| Crystal | System | Theory | Remark | Result |
|---|---|---|---|---|
| baddeleyite-type HfO2 | O self-interstitial, M_tot = 0 μ_B at q = 0, M_tot = 1 μ_B at q = -1 | HISS | a lower electronic state was found; one charge is never the lowest (negative U); one vibration describes it poorly; from an extrapolated curve; such values missed their lab check | Huang Rhys factor (charge -1, from the geometry of charge 0) 150 |
| low quartz (O2Si) | Br replacing O, M_tot = 0 μ_B at q = +1, M_tot = 1 μ_B at q = 0 | HSE06 | one vibration describes it poorly; such values missed their lab check | Huang Rhys factor (charge +1, from the geometry of charge 0) 61; effective phonon energy (charge +1, along the +1/0 configuration coordinate) 49 meV; effective phonon energy (charge 0, along the +1/0 configuration coordinate) 47 meV; emission width at 0 K (hole capture at charge 0) 0.67 eV |